Calculations on an In atom (neighbours O at 2.05, 2.11, 2.18 and 2.23 Å; H at 1.71 Å; nearest metal Ga at 3.21 Å; 1.71 Å from the defect) at an O vacancy holding one H (charge -1; as H on metal; the missing O was bonded to 2 In and 1 Ga; nearest metals In at 1.6 Å, Ga at 1.8 Å, In at 2.5 Å, Ga at 3.1 Å and Ga at 3.3 Å) in amorphous In-Ga mixed oxide with a molar In-to-Ga ratio of 1:2 with DFT-r2SCAN (remark: not checked against measurements; a learned potential made the glass; metals trap two of the electrons, and in HSE06 such forms are almost never as stable as charge +1; without the cell's charged background, about 0.2 eV higher per unit of positive charge; with the core hole its sign may differ) yield a ΔEB(In 1s, initial state) with respect to the pristine-film In average of -0.50 eV and an initial-state In 1s core-level shift (CLS) from the same atom's binding energy in the pristine structure of -0.34 eV. With harmonic transition-state theory on optB88-vdW//rev-vdW-DF2, we obtain for the elementary step cyclo[C(CHCHO)CHCHCHCH]* → cyclo[C(CHCO)CHCHCHCH]* + H* on the Rh(100) surface (remark: the same calculation in rev-vdW-DF2 missed its lab check on barriers) a log10(k1/s⁻¹), forward step, T = 200 °C of 7.8, a log10(k1/s⁻¹), forward step, T = 300 °C of 8.8, a log10(k1/s⁻¹), forward step, T = 400 °C of 9.4, a log10 of the reverse rate coefficient in s⁻¹ per surface site at 300 °C, for unit coverages of the reacting species of 7.6 and a log10 of the reactive sticking coefficient at 300 °C of 0.0. Calculations on an added N atom (bonded to 5 Al at 1.84 to 2.23 Å; 5.4 Å into the amorphous Al2O3 from the interface) at an O vacancy with added N (charge -1; 5.4 Å into the amorphous Al2O3 from the interface) in a stack of bilayer of a-Al₂O₃ on top of a-InGa₃Zn₂O₈ with HSE06 ΔSCF (remark: atoms' shifts narrowly missed their lab check; one small model of the interface; includes a wider rearrangement of the stack) yield a core-level N 1s binding energy (on a scale that puts the mean O 1s line of the amorphous Al2O3 at 531 eV, calibrated to one measured line of each element) of 396.30 eV. With ωB97M-V/SMD//B3LYP-D4 with 12 explicit outer waters, we obtain for the aqueous equilibrium [Fe(CH2N5)(H2O)5]⁺ ⇌ [Fe(CH2N5)(OH)(H2O)4] + H⁺ (ligand, in any protonation state: 5-aminotetrazolate) (remark: this method missed its lab check; the method's mean absolute error on like measurements is 1.6 log units) a −log₁₀ Ka (T = 25 °C) of 8.1 and a ΔG°_rxn(25 °C) of 46.1 kJ mol⁻¹. With TASK on r2SCAN geometries, we obtain for SiGe (F-43m) with V on 3.12% of the Si sites (7.3×10²⁰ cm⁻³) (ordered alloy, periodic array of neutral dopants, at the undoped r2SCAN lattice, no spin-orbit coupling) (remark: not checked against measurements) a vanadium character of the conduction band edge of 17 % and a conduction-band-edge spin splitting ΔEc (minority − majority) of 0.045 eV. With PBEsol on r2SCAN geometries, we obtain for Ir interstitial migration in cubic niobium metal (Im3̄m) (remark: not checked against measurements; activation energies built on it missed their lab check) a 3D migration barrier of 0.07 eV. With RPBE-D3//r2SCAN+rVV10, we obtain for SiMe3(NHSiMe3) adsorbed on Si(111), with one Cl on each top Si atom (not dissociated, surface concentration 0.87E14 cm-2) (remark: not checked against measurements) an adsorption energy (negative if bound) of -0.47 eV. Calculations on the reaction Ru(C6H6)(chd)* → Ru(chd)* + C6H6* on Ru(0001) precovered with 7.5 CO per nm² (1.59 nm² cell, chd: 1,3-cyclohexadiene) with harmonic transition-state theory on RPBE//rev-vdW-DF2 (remark: the path may rise further; any barrier to entering the layer is left out; only an estimate, as no saddle converged; may be too fast, as any rise to the separated fragments isn't counted) yield a log10 of the reactive sticking probability at 300 °C, assuming no blocking by the layer of -27.4. Calculations on HfO₂ (orthorhombic, Pca21, polar) with 3.12% of the anions replaced by Se (σ = 0, Hf₃₂O₆₂Se₂ simulation cell, monodomain, direction 1 = longest axis, direction 3 = +P defined from the fluorite structure) with r2SCAN+rVV10 (remark: not checked against measurements) yield a piezoelectric tensor component e33 of -1.64 C m⁻², a piezoelectric tensor component e31 of -1.31 C m⁻², a piezoelectric tensor component e32 of -1.85 C m⁻², a piezoelectric tensor component e15 of -0.21 C m⁻² and a piezoelectric tensor component e24 of 0.59 C m⁻². Calculations on the aqueous conversion of [La(H3SiO4)(OH)(H2O)6]⁺ (square antiprismatic, singlet, ligand bound by 1 O, protonated at O ×3) to [La(H3SiO4)(OH)(H2O)4]⁺ (octahedral, singlet, ligand bound by 1 O, protonated at O ×3) (balanced by liquid water; ligand, in any protonation state: silicate) with r2SCAN-D4/SMD//B3LYP-D4 with no outer waters (remark: not checked against measurements) yield a standard Gibbs energy difference (products − reactants) at 25 °C of 25.8 kJ mol⁻¹. Calculations on C on Si's site near the interface of SiO2 on the polar faces of 4H-SiC (model 3) (5.8 Å into the 4H-SiC from interface 1, the Si face, (0001), of 4H-SiC against SiO2, at a site bonded to 4 C) with DFT-HSE06 (remark: one site in one model) yield a net magnetic moment (spin only) in charge state 0 of 0.00 μ_B, a d_min of the C atom (bond to C, q = 0) of 1.635 Å and an IAO atomic charge of C for the defect in charge state 0 of 0.09 e. Calculations on a surface Hf atom (bonded to 5 O and N, and to F of the adsorbate; 1.2 Å below the adsorbate-free surface's top heavy atom) beside intact adsorbed MoF6 on amine-functionalized monoclinic HfO₂(001) bearing 3.8 bridging NH₂ and 3.8 bridging OH groups per square nanometer (adsorbate coverage of 0.95 per nm²) with PBEsol ΔSCF on r2SCAN+rVV10 geometries (remark: its lab check passed, but had no case like this; the surface is metastable, as it has a lower form; at best metastable, as a reacted form is lower; less sure for a transition metal in a compound) yield a Hf 4f7/2 CLS relative to the substrate component of -0.12 eV. With DFT-HSE06, we obtain for Au on C's site in C (Fd-3m) (charge +2, spin 1/2, about C3v symmetry, nucleus: C with 4 C at 1.52 to 1.55 Å, 2.25 Å from the atom with the most spin, mean of 3 alike) a smallest-magnitude principal value of the ¹³C hyperfine tensor of 27.3 MHz, an A(¹³C) principal value (second largest in magnitude) of 27.6 MHz, a ¹³C hyperfine tensor eigenvalue with the largest absolute value of 42.2 MHz and a core polarisation term of the ¹³C isotropic HFCC of -4.42 MHz. Calculations on a 4-layer GaS stack in AbbA BccB CbbC AccA stacking order (sites labeled bottom to top, uppercase for anions and lowercase for cations) with rev-vdW-DF2 with spin-orbit coupling (remark: not checked against measurements) yield an average electrostatic potential at the atoms of layer 2 relative to those of layer 1 (layers numbered from the bottom) of -7.8 mV, an average electrostatic potential at the atoms of layer 3 relative to those of layer 2 (layers numbered from the bottom) of 0.0 mV and an average electrostatic potential at the atoms of layer 4 relative to those of layer 3 (layers numbered from the bottom) of 7.8 mV. With DFT-r2SCAN, we obtain for (111) cleavage through a layer of substitutional Li on Ir sites in cubic iridium (Fm3̄m) (Li in the uncleaved crystal, Li areal density 3.91 nm⁻², i.e. 1 per 4 primitive 2D cells, uncharged cell, interlayer spacing 2.22 Å at the cut) a Li Bader charge of 0.86 e, a minimum Li-Ir distance of 2.705 Å and a sheet-normal dilatation of -0.02 Å. Calculations on Zr substituting for Y in cubic yttrium(III) oxide (Ia3̄) (Y site, CN = 6 (O), d_avg = 2.28 Å, M = 1 μB (q = 0), 0 μB (q = -1), metastable at q = 0) with HISS (remark: the host also self-traps holes; such values missed their lab check) yield a full width at half maximum of the emission band at 0 K for hole capture at charge -1 of 0.50 eV. With r2SCAN+rVV10, we obtain for one selenium atom on free-standing monolayer hexagonal BN with a B monovacancy whose 3 surrounding atoms are replaced by O (remark: barely checked against measurements) an energy required to remove the atom from its most stable site to the free-atom state of 0.49 eV and a change in adsorption energy from the pristine sheet to the deepest site, negative if more strongly bound of -0.04 eV. With ωB97M-V/SMD//B3LYP-D4, we obtain for the aqueous cleavage of the Ge-Si bond of GeH2(SiH3)-SiH3 (a cluster model of SiGe) by HF with H3O⁺ (3 further explicit waters, etchant at 1 mol/L, its parts already together, dissociative path) (remark: this method missed its lab check) an electronic energy of the reactant complex relative to the isolated reactants of -20.6 kJ mol⁻¹, an electronic energy of the first transition state relative to the separated reactants (Ge-Si breaks and 2 H transfers) of 139.4 kJ/mol, an electronic energy of the intermediate relative to the separated reactants (with the bond broken and nothing in its place) of 83.5 kJ/mol and a ΔEel(separated reactants → product complex) of -35.7 kJ mol⁻¹. With DFT-r2SCAN, we obtain for Sb impurity in cubic hafnium monocarbide (Fm3̄m) (rich limits from the elemental reference phases or the onset of spontaneous vacancy formation, neglecting secondary compound phases) (remark: not checked against measurements) an equilibrium activation energy for diffusion by the interstitial mechanism, relative to its most stable site (Hf-rich limit) of 9.48 eV and an equilibrium activation energy for diffusion by the interstitial mechanism, relative to its most stable site (C-rich limit) of 9.68 eV. Calculations on an α-In2Se3-type monolayer of In2Se2Te (Se-In-Te-In-Se from the bottom) (relaxed from a polar start, fourfold metal below and sixfold above) with r2SCAN+rVV10 (remark: another form is lower than the polar one) yield a lattice const. of 4.107 Å. Calculations on an In atom (bonded to 6 O; 3.62 Å from the defect) at interstitial H (charge -1; as H on metal; nearest metals Ga at 1.7 Å, Zn at 1.7 Å, Ga at 2.5 Å, In at 3.5 Å and In at 3.6 Å) in amorphous oxide with a metal composition of In:Ga:Zn = 2:3:1 with DFT-r2SCAN (remark: such values missed their lab check, which had only other elements; a learned potential made the glass; usually not the lowest form at this charge; includes a lasting rearrangement of the glass; the sign means little, as η is near 1) yield a ¹¹⁵In C_Q of 186 MHz and an asymmetry parameter η of the electric field gradient tensor of 1. With rev-vdW-DF2//r2SCAN+rVV10, we obtain for the removal of one surface atom as GeCl(g) on (2×1)-reconstructed Ge(100) carrying one Cl on every dimer atom (1.28 nm² slab cell) (remark: not checked against measurements; an upper bound) an energy cost of removal at the easiest site found, with any ligands abstracted from the surface of 3.96 eV. Calculations on the bimolecular gas-phase abstraction step Br + Al(C₂H₅)₃ → Al(C₂H₄)(C₂H₅)₂ + HBr with ωB97X-D3(BJ) yield a q_Hirshfeld(Al) in product 1 of 0.48 e, an interatomic distance R(Br-H) of the newly created bond in the second product of 1.42 Å, a MBO(Br–H) for the new bond in the second product of 0.99 and a q_Hirshfeld(Br) in product 2 of -0.10 e. Calculations on a Zn atom (neighbours O at 1.94, 1.98, 2.00 and 2.09 Å; nearest metal Zn at 3.26 Å; 4.59 Å from the defect) at an O vacancy holding one H (charge 0; as H on metal; the missing O was bonded to 2 Ga and 1 Zn; nearest metals Ga at 2.1 Å, Ga at 2.5 Å, Zn at 2.7 Å, Ga at 3.4 Å and In at 3.4 Å) in InGaZnO₄ in a low-density amorphous state at 5.24 g/cm³ with HSE06 on r2SCAN geometries (remark: a learned potential made the glass; this form is never the stable one in HSE06) yield a s-like net spin within the atom's PAW radius of 0.004 electrons, a p contribution to the atom's net spin in its projector augmented-wave (PAW) sphere of 0.003 electrons and a spin-up minus spin-down d occupation in the atom's PAW sphere of 0.002 electrons. With HSE06 on r2SCAN geometries, we obtain for an In atom (bonded to 5 O; 3.67 Å from the defect) at an O vacancy (charge +2; the missing O was bonded to 2 In and 1 Ga; nearest metals In at 1.4 Å, In at 2.5 Å, Zn at 2.9 Å, Ga at 3.0 Å and Zn at 3.3 Å) in amorphous oxide with a metal composition of In:Ga:Zn = 5:1:3 (remark: such values missed their lab check, which had only other elements; a learned potential made the glass; includes a lasting rearrangement of the glass) a ¹¹⁵In C_Q of 258 MHz. With r2SCAN+rVV10, we obtain for the reaction B(C2H5)3(g) + H* → B(C2H5)2* + C2H6(g) (exchange with a surface group; the molecule's C atom bonds to the surface group's H atom, and the rest of the molecule stays on the surface) at a surface Al atom on AlN(0001) covered with H (θ(H) = 3/4 of atop sites, 1.00 nm² surface cell) (remark: its k-points omit Γ, so the gap may be too wide) a vacuum-aligned lowest empty level of the slab after reaction and purge of any gaseous product of -3.12 eV. Calculations on the reaction OH(surface) + HBr(g) → Br(surface) + H2O(g) on GaN(101̄0) with one OH on each top Ga and one H on each top N, after 6.1 OH per nm² are replaced by Br (0.99 nm² slab cell) with RPBE//r2SCAN+rVV10 (remark: not checked against measurements) yield a mean differential reaction energy over the range from zero to this coverage of -0.25 eV and a coverage-averaged reaction energy, 4.1 nm⁻² → this coverage of 0.02 eV. With r2SCAN ΔSCF, we obtain for an added Al atom (bonded to 1 O at 1.82 Å and 7 W at 2.65 to 3.05 Å; in the electrode's outer plane) at Al on W's site (in the electrode's outer plane) in a stack of W(110)/amorphous HfO₂/W(110) with an excess of 6.2 O atoms nm⁻² (remark: atoms' shifts narrowly missed their lab check; one small model of the interface; the stack has a lower, rebuilt form; the oxide's binding energies are probably too high) an Al 2p core-electron binding energy (CEBE) from the Fermi level, with one-line calibration to experiment of 72.83 eV. With RPBE on rescaled rev-vdW-DF2 geometries, we obtain for Mg in place of one Si atom in the top plane of the Co/Si-terminated CoSi2(110) surface (remark: the same calculation in rev-vdW-DF2 missed its lab check on pure metals) a substitution energy E_sub (Mg on the Si site, elemental solid reference states) of 0.20 eV and a segregation energy relative to the equivalent site 3.8 Å below the surface (negative if this site is favored) of -0.97 eV. With ωB97M-V/SMD//B3LYP-D4, we obtain for the aqueous cleavage of the Si-Br bond of Si(SiH3)3-Br (a cluster model of silicon after a halogen's etch) by F⁻ (no further explicit waters, etchant at 1 mol/L, direct path with no adduct) (remark: this method missed its lab check; with so few waters the separated reactants lie too high, so the etchant seems too reactive) an electronic energy of the reactant complex relative to the isolated reactants of -3.1 kJ mol⁻¹ and a ΔEel(separated reactants → product complex) of -154.8 kJ mol⁻¹. Calculations on one Ar atom in amorphous WO₃ network (closest guest–host pair Ar···O at 2.99 Å, in one cell's bottleneck centred 2.92 Å from the nearest atom of the glass without the guest) with rev-vdW-DF2 on r2SCAN+rVV10 geometries (remark: not checked against measurements; a learned potential made the glass; its cells are open ones, with large voids) yield an activation energy for permeation, from the gas phase to the top of the easiest path through the glass of -0.03 eV and a diffusion barrier (highest point on the lowest-barrier path through the glass, relative to the lowest-energy site) of 0.19 eV. With r2SCAN+rVV10, we obtain for the reaction Al-O + H2S → Al-SH + H-O of one molecule with one Al-O bond in amorphous LaAlO₃ network (at one 1.8 Å bond picked for a low transition state and for a low product, with the attacked Al bonded to 4 O, and the leaving O to 1 Al and 2 La at angles of 105° and 107° to the bond) (remark: a learned potential made the glass; other bonds change too; the molecule falls apart with no barrier; the attacked bond doesn't fully break; includes a lasting rearrangement of the glass) a ΔZPE of reaction (vs. free molecule + bare glass) of 0.16 eV.